| compound | system | theory | remark | stable charge state across the Si₀.₅Ge₀.₅ band gap [e] |
|---|---|---|---|---|
| interstitial H near the SiO₂/Si₀.₅Ge₀.₅(001) interface, with the Si₀.₅Ge₀.₅ strained to Si | site in a-SiO₂ at 0.6 Å from interface no. 1, coordinated by 2 Si in the +1 state and by 1 Si in the -1 state | TASK | one site in one model; shallow levels aren't counted; its rebonding leaves an atom further out short of a bond | -1 |
| P on Ge's site with added H near the interface of pseudomorphic Si0.5Ge0.5 on Si(001) | 3.5 Å from interface 1 on the Si₀.₅Ge₀.₅ side | r2SCAN meta-GGA | one site in one model; shallow levels aren't counted; the passivant doesn't stay bonded at the defect | 0.00 |